Within ωB97M-V//r2SCAN+rVV10, the reaction Hf* + 4 F* + SiCl4(g) → Hf vacancy + HfF3Cl(g) + SiFCl3(g) at a top Hf atom (originally bonded to 6 F; already out on the surface, 6.3 Å from its lattice site) on fluorinated monoclinic HfO2(-111), with 18.3 F per nm² (in a rebuilt form of the surface, 1.31 nm² cell) (remark: r2SCAN+rVV10 missed its lab check on which materials etch; the surface has many rebuilt forms, and lower ones may exist; the surface is metastable, as it has a lower form) is found to have an overall reaction energy per atom removed of 2.24 eV.

Within transition-state theory with Eckart tunneling on ωB97M-V//ωB97X-D3(BJ), the gas-phase abstraction Ru(MeCp)2 + CH3 → Ru(cyclo[C(CH2)CHCHCHCH])(MeCp) + CH4 (remark: not checked against measurements) is found to have a log10 of the rate constant in cm³ molecule⁻¹ s⁻¹ (100 °C, high-pressure limit) of -18.0, a log10 of the rate constant in cm³ molecule⁻¹ s⁻¹ (200 °C, high-pressure limit) of -17.0, a log10 of the rate constant in cm³ molecule⁻¹ s⁻¹ (300 °C, high-pressure limit) of -16.3 and a log10 of the rate constant in cm³ molecule⁻¹ s⁻¹ (400 °C, high-pressure limit) of -15.8.

Interstitial S in Mo2C (Pbcn) (another low site, S takes a site of C and pushes that atom out, S next to 6 Mo, host C displaced off the lattice sites, 0.06 Å from the nearest ideal C site) was studied in r2SCAN meta-GGA, where its shortest S-Mo distance equals 2.25 Å.

Within r2SCAN+rVV10 on r2SCAN geometries, an added Pd atom in a-SiCN:H (H content 39 at.%) (averaged over cells with only the lowest-energy site of each counted) (remark: not checked against measurements; the glass is a bond-switching model) is found to have a transition level above valence band (+2/0) of 0.37 eV and a transition level above valence band (0/-1) of 3.22 eV.

Within PBEsol on HSE06 geometries, Ga on In's site next to interstitial F in bixbyite In2O3 (Ia-3) (charge 0, spin 1/2, on the In site with 6 O at a mean 2.18 Å, about C1 symmetry, nucleus: O with 1 Ga at 2.12 Å and 3 In at 2.16 to 2.21 Å, 2.49 Å from the atom with the most spin) is found to have an isotropic ¹⁷O hyperfine coupling a of -17.1 MHz, an axial ¹⁷O hyperfine coupling b (A∥ = a + 2b) of -26.5 MHz, a quadrupole coupling eQVzz/h of ¹⁷O of -1.56 MHz and a net spin on the atom (in its Voronoi cell) of 0.166 electrons.

Within binary-encounter-Bethe (BEB) theory on G0W0 levels//ωB97X-D3(BJ), gaseous Ag(CNMe) (name: (methyl isocyanide)silver) (remark: not checked against measurements) is found to have a total electron-impact ionization cross section at 8 eV of 1.06 Å², a total electron-impact ionization cross section at 10 eV of 1.72 Å², a total electron-impact ionization cross section at 12 eV of 2.52 Å², a total electron-impact ionization cross section at 15 eV of 4.06 Å², a total electron-impact ionization cross section at 20 eV of 6.64 Å² and a total electron-impact ionization cross section at 30 eV of 10.2 Å².

An N atom (in C2H7Cl2HfN2; bonded to N, 2 C and Hf) of the adsorbed product of the step O-HfCl3* + Me2NNH2 → O-HfCl2(NHNMe2)* + HCl (earlier: HfCl4 binds at O-H and loses Cl as HCl) on α-cristobalite SiO₂(101) slab with single (Q3) silanols at a coverage of 4.9 nm⁻² (areal coverage of 0.61 per square nanometer) was studied in r2SCAN ΔSCF on r2SCAN+rVV10 geometries (remark: not checked against measurements; the product may have lower forms), where its core-level N 1s binding-energy shift (relative to N bonded to N and 2 C in gaseous Me2NNH2) equals 0.44 eV, its initial-state part of the N 1s shift (relative to N bonded to N and 2 C in gaseous Me2NNH2) equals 1.72 eV and its final-state (screening) part of the N 1s shift (relative to N bonded to N and 2 C in gaseous Me2NNH2) equals -1.28 eV.

cyclo[C(CH₃)(SiCl₃)CHCHCHCH]* splitting into (MeCp)* and SiCl₃* on ScSi(010) (Sc/Si termination, axes c < a < b) was studied in r2SCAN+rVV10//rev-vdW-DF2 (remark: the same calculation in rev-vdW-DF2 missed its lab check; the path may rise further; the barrier may be far too high, as the path may not begin at the reactant's lowest pose; only an estimate, as no saddle converged), where its activation barrier from the adsorbed reactant equals 0.29 eV and its energy of the transition state relative to the gas-phase reactant equals -1.24 eV.

A defect pair of substitutional Si on the Hf site and a Cu interstitial defect in monoclinic HfO₂ (P2₁/c, #14) (charge +2, spin 1/2, about C1 symmetry, nucleus: Si with 5 O at 1.65 to 1.84 Å and 1 Cu at 2.52 Å, part of the defect, 2.52 Å from the atom with the most spin) was studied in DD-PBE0 on HSE06 geometries (remark: the isotropic part lacks core polarization), where its isotropic ²⁹Si hyperfine coupling a equals 6.57 MHz and its axial ²⁹Si hyperfine coupling b (A∥ = a + 2b) equals -0.56 MHz.

Vacancy-mediated migration of Bi in TiTaN₂ (titanium tantalum nitride) (I4₁/amd, #141) (ordered compound, not a random alloy, X_N–V_N pair (X = migrating atom)) was studied in optB86b-vdW on r2SCAN geometries (remark: not checked against measurements), where its solute-vacancy binding energy (positive if they attract) equals 1.04 eV.

A Zn atom (bonded to 4 O; 3.90 Å from the defect) at an O vacancy (charge 0; the missing O was bonded to 2 In and 1 Zn; nearest metals In at 1.9 Å, Zn at 2.3 Å, Zn at 2.6 Å, In at 2.7 Å and Zn at 3.2 Å) in amorphous mixed oxide of indium, gallium and zinc in the atomic proportions 2:1:2 was studied in LAK on r2SCAN geometries (remark: such values missed their lab check; a learned potential made the glass; it may ionize in a larger cell), where its quadrupole coupling C_Q of ⁶⁷Zn equals 27.8 MHz.

Within HISS + one-dimensional multiphonon theory with HSE06 coupling, a defect pair of substitutional Zn on the Ga site and a H interstitial defect in β-Ga₂O₃ (C2/m, #12) (on Ga bonded to 4 O at 1.84 Å on average, magnetization 1 μB per cell at charge +1 and 0 μB per cell at charge 0) (remark: the host also self-traps holes; such values missed their lab check badly, and real capture can be far faster) is found to have a direct multiphonon capture cross-section at 300 K (hole capture at charge 0) of 9.1e-15 cm².

Within PBEsol on r2SCAN geometries, interstitial P in amorphous Mo₂C (atom relaxed after insertion at the largest voids, unweighted mean over sites) (remark: not checked against measurements; a learned potential made the glass) is found to have a solution energy (against bulk P) of -0.53 eV.

Within LC-ωPBE-D3(BJ)/SMD//B3LYP-D4 with no outer waters, the aqueous conversion of [Ni(HO2)(H2O)5]²⁺ (octahedral, quartet, ligand bound by 1 O, protonated at O) to [Ni(HO2)(H2O)5]²⁺ (octahedral, doublet, ligand bound by 1 O, protonated at O) (ligand, in any protonation state: peroxide) (remark: not checked against measurements; a ligand is largely a radical, so the oxidation state is only formal) is found to have a standard Gibbs energy change at 25 °C of 7.7 kJ/mol.

A Zn atom (bonded to 4 O and 1 H; to 4 O without the defect; 1.80 Å from the defect) at two interstitial H from a split H2 (charge 0; as one H on metal and a hydroxyl; the metals nearest to either H are Zn at 1.7 Å, Zn at 1.8 Å, Zn at 2.2 Å, In at 2.6 Å and In at 2.8 Å) in amorphous mixed oxide of indium, gallium and zinc in the atomic proportions 2:1:3 was studied in r2SCAN meta-GGA (remark: such values missed their lab check; a learned potential made the glass), where its quadrupole coupling C_Q of ⁶⁷Zn equals -5.0 MHz and its field-gradient asymmetry η equals 0.68.

Within r2SCAN+rVV10 + harmonic transition-state theory on rescaled r2SCAN geometries and vibrations, Pᵢ migration in Pt (Fm3̄m, #225) (P2 atmosphere at 1 bar, treated as a dilute solid solution with no compound precipitation) (remark: not checked against measurements; run without spin, though r2SCAN would give the crystal moments; the small cell strains the saddle, raising its energy) is found to have a log10 of the permeability in atoms/(m s) (800 °C) of 14.5.